Simulation summary

Task: estimate the r²SCAN result for Co substituting for Si at the (112)[11̄0] Σ3 symmetric tilt grain boundary in fluorite-type CoSi₂ (substituting on the most compressed Si site, one antisite atom per 1.04 nm²) (remark: not checked against measurements; the antisite atom relaxes over 1 Å off that site).
Answer: segregation energy from a substitutional site in bulk CoSi2 (negative if bound) 0.04 eV

Task: estimate the PBEsol result for As substituting for Si at the coincidence interface of Si-terminated CoSi2(111) with N-terminated WC-type TaN(0001) (one solute atom per 0.86 nm², matched at 7:12 surface cells, rotated by 10.9°, TaN strained by -2.2% and -2.2%) (remark: not checked against measurements; an idealized interface, with no sites tried inside the TaN; a lower structure may exist; the clean interface may be only metastable).
Answer: segregation energy from a substitutional site in bulk CoSi2 (negative if bound) (most stable site) -0.30 eV